First-principles data

Within BEEF-vdW, a neutral Cl vacancy (4-fold site) in Sc4BBrCl4 (C2/m) (30-atom cell) is found to have a N(E) within ~0.4 eV of EF of 0.467 states/eV per atom.
Within TM, Sn4La10O3 (I4/mmm, No. 139) is found to have a N(E) within ~0.4 eV of EF of 0.874 states/eV per atom.
Pt3TeSSe4 (P3, No. 143) was studied in rev-vdW-DF2, where its N(E) within ~0.4 eV of EF equals 0.312 states/eV per atom.
Si substituting for Ge in ScZn2Ge (P4/mmm) (1 in 8) was studied in DFT (r2SCAN), where its N(E) within ~0.4 eV of EF equals 0.279 states/eV per atom.
A neutral Mg vacancy (site 2 of 2) in Mg3La4 (Cmmm) (28-atom cell) was studied in hybrid DFT (HSE06), where its N(E) within ~0.4 eV of EF equals 1.145 states/eV per atom.
Within SOGGA11, neutral antisite Ge on the Si sublattice (site 2 of 2) in Ge5Si2C (Cm, No. 8) (32-atom cell) is found to have a N(E) within ~0.4 eV of EF of 0.103 states/eV per atom.
LuPo (Fm-3m, No. 225) was studied in vdW-DF2, where its N(E) within ~0.4 eV of EF equals 0.777 states/eV per atom.
Zn7Nb6 (R-3m, No. 166) was studied in HSE03, where its N(E) within ~0.4 eV of EF equals 0.506 states/eV per atom.
Within HSE06+D3(BJ), a Nb atom occupying a Hf lattice site (next to 6 Te) in ZrHf2SeTe5 (P3m1, No. 156) (1 in 8) is found to have a N(E) within ~0.4 eV of EF of 0.200 states/eV per atom.
Pt6Ge3Si (C2/m) was studied in DFT (LDA), where its N(E) within ~0.4 eV of EF equals 0.363 states/eV per atom.
Within OFR2, a neutral Sr vacancy in SrYPt2Ga2 (C2/m) (24-atom cell) is found to have a N(E) within ~0.4 eV of EF of 0.591 states/eV per atom.
Within hybrid DFT (HSE06), neutral antisite Pd on the Pt sublattice in Pd3PtLa4 (Pmm2, No. 25) (32-atom cell) is found to have a N(E) within ~0.4 eV of EF of 0.646 states/eV per atom.
Within DFT-PBEsol, neutral antisite Zr on the Pt sublattice (site 2 of 4) in Pt4Ti3ZrSi4 (Pm, No. 6) (24-atom cell) is found to have a N(E) within ~0.4 eV of EF of 0.523 states/eV per atom.
Within optB88-vdW, a Mg atom occupying a Ta lattice site in 2H-TaS2 (P63/mmc, No. 194) (1 in 8) (remark: doubtful: the cells may differ in a second way, such as a distortion that only some of them made, so their differences needn't come from the stated change) is found to have a N(E) within ~0.4 eV of EF of 0.554 states/eV per atom.
Within DFT (r2SCAN), the neutral Ca vacancy (site 3 of 3) in YMg4Ca5 (P4/mmm, No. 123) (40-atom cell) is found to have a N(E) within ~0.4 eV of EF of 1.018 states/eV per atom.
ordered La7In0.5Al0.5 (P4/mmm, No. 123) was studied in r²SCAN+SOC, where its N(E) within ~0.4 eV of EF equals 1.315 states/eV per atom.
Al6Fe2Cr3 (Immm, No. 71) was studied in DFT-PBEsol, where its N(E) within ~0.4 eV of EF equals 0.535 states/eV per atom, its near-EF spin polarization equals -22.28 % and its maximum spin magnetic moment on a single atom equals 2.805 Bohr magnetons.
Within DFT (r2SCAN), Ni5PdGe3 (Amm2) is found to have a N(E) within ~0.4 eV of EF of 0.395 states/eV per atom and an energy relative to the composition-weighted average of Pd2Ge and Ni2Ge in their P-62m forms of 43.90 meV atom⁻¹.
A neutral Sb vacancy (4-fold site) in BaAgCuSb2 (P4/nmm) (30-atom cell) was studied in DFT-PBEsol, where its N(E) within ~0.4 eV of EF equals 0.325 states/eV per atom.
Within r²SCAN+SOC, Cd2Ba (Imma, No. 74) is found to have a N(E) within ~0.4 eV of EF of 0.746 states/eV per atom.
Within DFT (LDA), a Ni atom occupying an Ir lattice site (site 3 of 3) in Ir3Ru (C2/m, No. 12) (1 in 24) is found to have a N(E) within ~0.4 eV of EF of 0.952 states/eV per atom.
NiPdMn (P-6m2, No. 187) was studied in AM05, where its N(E) within ~0.4 eV of EF equals 1.043 states/eV per atom, its near-EF spin polarization equals -2.16 % and its maximum spin magnetic moment on a single atom equals 3.575 Bohr magnetons.
Al4Ni3Ru (Cmmm, No. 65) was studied in MS-PBEl, where its N(E) within ~0.4 eV of EF equals 0.456 states/eV per atom.
The neutral Cu vacancy (site 2 of 3) in Cu5AuPt6 (Immm, No. 71) (36-atom cell) was studied in DFT-PBEsol, where its N(E) within ~0.4 eV of EF equals 1.075 states/eV per atom.
Within DFT-PBEsol, the neutral Ir vacancy (site 3 of 5) in Ir12Hf3Sc (P4/mmm, No. 123) (32-atom cell) is found to have a N(E) within ~0.4 eV of EF of 0.845 states/eV per atom.
Within OFR2, Pt3SSe3Te2 (P1, No. 1) is found to have a N(E) within ~0.4 eV of EF of 0.311 states/eV per atom.
Within DFT-PBEsol, Ga4Pd7CoSc2Mg2 (Imma, No. 74) (far pair) is found to have a N(E) within ~0.4 eV of EF of 0.514 states/eV per atom, a near-EF spin polarization of -2.20 %, a total spin magnetic moment of the cell of 0.785 Bohr magnetons and a maximum spin magnetic moment on a single atom of 0.366 Bohr magnetons.
Cu5Rh (R32, No. 155) was studied in DFT (LDA), where its N(E) within ~0.4 eV of EF equals 0.534 states/eV per atom.
Within hybrid DFT (HSE06), AlHf2N (R-3m, No. 166) is found to have a N(E) within ~0.4 eV of EF of 0.281 states/eV per atom.
Within hybrid DFT (HSE06), In3Ca2 (Fdd2, No. 43) is found to have a N(E) within ~0.4 eV of EF of 0.373 states/eV per atom.
ZnCu6Ni (P4/mmm, No. 123) was studied in BEEF-vdW, where its N(E) within ~0.4 eV of EF equals 0.352 states/eV per atom.
Co4RhTa (F-43m, No. 216) was studied in DFT-PBEsol, where its N(E) within ~0.4 eV of EF equals 1.348 states/eV per atom, its near-EF spin polarization equals -51.86 % and its maximum spin magnetic moment on a single atom equals 1.350 Bohr magnetons.